Al3 In1 S4 (Pm) by PBEsol → isotropic aggregate V<sub>S</sub> 2.525 km/s, Debye temperature from elastic constants 300.7 K
Cs1 Rb1 Sb2 Sr2 (P4mm) by HSE06 → isotropic aggregate V<sub>S</sub> 1.352 km/s, Debye temperature from elastic constants 124.5 K
Co1 Ni4 Pd2 Pt2 (Imm2) by PET-OMat-S (machine-learned potential) → isotropic aggregate V<sub>S</sub> 2.405 km/s, Debye temperature from elastic constants 340.6 K
As1 Cd2 Cs4 Mg2 Sb3 (Fmm2) by r²SCAN → isotropic aggregate V<sub>S</sub> 1.573 km/s, Debye temperature from elastic constants 158.0 K
Al2 B4 Fe1 Mn3 (Cm) by SevenNet-l3i5 (machine-learned potential) → isotropic aggregate V<sub>S</sub> 4.318 km/s, Debye temperature from elastic constants 687.7 K
Al2 Ba2 Ge2 Hg1 Zn3 (C2) by PET-OMat-S (machine-learned potential) → isotropic aggregate V<sub>S</sub> 2.145 km/s, Debye temperature from elastic constants 247.8 K
Ga1 In1 S2 (C2/c) by PBEsol → isotropic aggregate V<sub>S</sub> 1.571 km/s, Debye temperature from elastic constants 182.9 K
Ag2 Hg1 I2 Se1 (Cmc2<sub>1</sub>) by PBEsol → isotropic aggregate V<sub>S</sub> 1.021 km/s, Debye temperature from elastic constants 108.8 K
In2AlGa2As4Bi (C2221) by PET-OMat-S (machine-learned potential) → isotropic aggregate V<sub>S</sub> 2.265 km/s, Debye temperature from elastic constants 247.1 K
As1 Cu4 La2 P3 (Amm2) by MACE-MPA-0 (machine-learned potential) → isotropic aggregate V<sub>S</sub> 2.349 km/s, Debye temperature from elastic constants 301.8 K
ZnCu3O4 (Pm-3m) by vdW-DF-C09 → isotropic aggregate V<sub>S</sub> 2.906 km/s, Debye temperature from elastic constants 463.4 K
Al6 Fe8 Ga1 In1 (Fmmm) by PET-OMat-S (machine-learned potential) → isotropic aggregate V<sub>S</sub> 3.288 km/s, Debye temperature from elastic constants 471.9 K
Sn5PbO8 (P2/m) by SevenNet-0 (machine-learned potential) (remark: doubtful: it relaxed to a cell whose proportions differ from the given one's by over 8%) → isotropic aggregate V<sub>S</sub> 1.855 km/s, Debye temperature from elastic constants 240.7 K
Al1 Bi3 Cs3 Ga2 H3 (R3) by PBEsol → isotropic aggregate V<sub>S</sub> 1.530 km/s, Debye temperature from elastic constants 164.6 K
Co1 Fe4 Ni1 Pd2 (P4mm) by PBEsol → isotropic aggregate V<sub>S</sub> 2.960 km/s, Debye temperature from elastic constants 430.3 K
Ir10 Nb1 Zr1 (C2/m) by MACE-MPA-0 (machine-learned potential) → isotropic aggregate V<sub>S</sub> 3.017 km/s, Debye temperature from elastic constants 404.3 K
Nb6 Pd3 Pt1 Ta6 (R3) by MACE-MPA-0 (machine-learned potential) → isotropic aggregate V<sub>S</sub> 2.362 km/s, Debye temperature from elastic constants 305.1 K
Al1 As1 In4 P4 (I-4m2) by PBEsol → isotropic aggregate V<sub>S</sub> 2.684 km/s, Debye temperature from elastic constants 305.7 K
Al3 Ga1 Mg2 S4 Se4 (P1) by PET-OMAD-S (machine-learned potential) → isotropic aggregate V<sub>S</sub> 2.461 km/s, Debye temperature from elastic constants 285.6 K
Ag2 Al2 Co1 (R3m) by PBEsol → isotropic aggregate V<sub>S</sub> 2.359 km/s, Debye temperature from elastic constants 322.0 K
Sn5GeSi2C4 (P1) by MACE-MPA-0 (machine-learned potential) → isotropic aggregate V<sub>S</sub> 1.624 km/s, Debye temperature from elastic constants 204.8 K
Ge2 Sc2 Te5 (Cm) by PBEsol → isotropic aggregate V<sub>S</sub> 2.220 km/s, Debye temperature from elastic constants 241.6 K
Bi3 In3 S1 Se7 (R3m) by PET-OMAD-S (machine-learned potential) → isotropic aggregate V<sub>S</sub> 1.318 km/s, Debye temperature from elastic constants 143.8 K
Co2 Ir6 Rh1 Ti3 (P2/m) by PBEsol → isotropic aggregate V<sub>S</sub> 3.208 km/s, Debye temperature from elastic constants 447.5 K
SrYAgSTe2 (Cmcm) by PBEsol → isotropic aggregate V<sub>S</sub> 2.215 km/s, Debye temperature from elastic constants 245.4 K
As2 La8 S3 Sb3 (C2/m) by r²SCAN → isotropic aggregate V<sub>S</sub> 2.564 km/s, Debye temperature from elastic constants 271.7 K
Cu3 Ni1 Se1 Te3 (R3m) by MACE-MPA-0 (machine-learned potential) → isotropic aggregate V<sub>S</sub> 1.222 km/s, Debye temperature from elastic constants 139.8 K
WTe3O12 (R-3) by MACE-MPA-0 (machine-learned potential) → isotropic aggregate V<sub>S</sub> 3.804 km/s, Debye temperature from elastic constants 536.4 K
Ag4 Hf1 W4 Zr3 (I4mm) by PET-OMat-S (machine-learned potential) → isotropic aggregate V<sub>S</sub> 1.906 km/s, Debye temperature from elastic constants 241.8 K
V4SeS3 (Pm) by PET-OMat-S (machine-learned potential) → isotropic aggregate V<sub>S</sub> 3.699 km/s, Debye temperature from elastic constants 504.7 K
Ag3 Cd6 Sr1 Zn1 (Amm2) by PET-OMat-S (machine-learned potential) → isotropic aggregate V<sub>S</sub> 1.112 km/s, Debye temperature from elastic constants 132.0 K
Co6 Fe6 Mn1 Ni1 (Amm2) by MACE-MPA-0 (machine-learned potential) → isotropic aggregate V<sub>S</sub> 2.893 km/s, Debye temperature from elastic constants 426.5 K